With SCAN, we obtain for Ba2CaF8Sr (I4/mmm) an E_f of -4.19 eV per atom. With r²SCAN, we obtain for As7CdNaO18 (R3m) an electronic part of the relative permittivity at the r²SCAN level of 3.86. With r²SCAN, we obtain for Ca4SnAs4 (P21) a magnetic moment per atom of 0.00 μB per atom. With r2SCAN+rVV10, we obtain for B6ErHoW (P6mm) a shear modulus of elasticity of 208 GPa and an E-modulus of 477 GPa. With r²SCAN, we obtain for Si (Pnna) an E_f of 0.10 eV per atom. With r²SCAN, we obtain for FeNi3 (Cmmm) (remark: 65% if the elements aren't told apart) a Wulff area fraction of the main facet family of 34 %. With r²SCAN, we obtain for BiGeHf2LuPt3Sn (C2221) a bulk modulus B of 134 GPa. With HSE06, we obtain for GeRu2Ti (Fm-3m) a computed band gap of 0.67 eV. With r2SCAN+rVV10, we obtain for a (001)-oriented surface of GaInTe3 (Cc) (remark: may be polar) a surface energy σ of 0.50 J/m2. Calculations on SrAs2O6 (P-31m) with r²SCAN yield a crystallographic density Dx of 4.93 g/cm³, an E_hull (compound itself excluded from the hull) of -93 meV per atom and a cohesion energy of 4.66 eV per atom. With r²SCAN, we obtain for a (0001)-oriented surface of As2NiO6 (P-31m) (remark: may be polar) a surface energy σ of 2.08 J/m2. With r²SCAN, we obtain for Ta3Zn2N2 (P63/mmc) an E_f of -0.66 eV per atom. With r²SCAN, we obtain for KYMgCdSe2S2 (R3m) a crystallographic density Dx of 3.78 g/cm³, an E_hull (compound itself excluded from the hull) of 29 meV per atom and a cohesion energy of 3.98 eV per atom. With r²SCAN, we obtain for Ga5Ni6Zn (P6/mmm) a bulk modulus B of 143 GPa. Calculations on a (001)-oriented surface of GeHf3Si5 (Cmcm) with PBEsol yield a work function of 4.27 eV. Calculations on W3TeS5 (C2/m) with an optimally tuned hybrid with spin-orbit coupling yield a computed band gap of 1.11 eV. With r2SCAN+rVV10, we obtain for CsI6MgRb3 (R-3c) a crystallographic density Dx of 4.00 g/cm³, an E_hull (compound itself excluded from the hull) of 18 meV per atom and a cohesion energy of 2.84 eV per atom. With r²SCAN, we obtain for S4Si (P-4c2) an E_f of -0.32 eV per atom. Calculations on Chevrel-phase Mo3Se4 with r²SCAN yield a shear modulus of elasticity of 20 GPa and an E-modulus of 50 GPa. With r²SCAN, we obtain for Na2O9Ti4 (C2/m) a mean linear thermal expansion coefficient at 300 K within the full quasi-harmonic approximation (r2SCAN) of 8.6 10⁻⁶/K and a fraction of the positive contribution to thermal expansion canceled by modes with negative Grüneisen parameters at 300 K (r2SCAN) of 11 %. Calculations on Pd4Rh4TeZn6 (P4mm) with r²SCAN yield a shear modulus of elasticity of 55 GPa and an E-modulus of 148 GPa. Calculations on Li2MgGeSe4 (P21) with the study of doping limits (r2SCAN+rVV10, against HSE06's band edges) yield an E_pin(p-type) − E_VBM of 0.92 eV, an n-type Fermi-level limit below EC of 1.41 eV and a lower of the two doping limits, each measured into the gap from its band edge of 0.92 eV. Calculations on F3Sm (Pnma) with r2SCAN (on a learned potential's structures, which DFT didn't relax again where its forces were small, with any size correction from that potential's own relaxations) yield a migration barrier Em for 3D F diffusion by the vacancy mechanism of 0.26 eV. Calculations on F5Mg2NaO2Sr2 (I4/mmm) with r2SCAN+rVV10 yield a bulk modulus B of 92 GPa.